First-principles data

- ZrHf2TiO8 (C222): PBEsol (remark: doubtful: it includes the strain energy of another functional's geometry) enthalpy of formation -3.4 eV/atom
- CdTiAs2 (R3m): PW91 (remark: doubtful: it includes the strain energy of another functional's geometry) enthalpy of formation -0.2 eV/atom
- Mg2AgCd (Fm-3m): LDA enthalpy of formation -0.2 eV/atom
- SrMnP2 (P4/nmm): PET-OMat-S (machine-learned potential) (remark: not the ground state) enthalpy of formation -0.7 eV/atom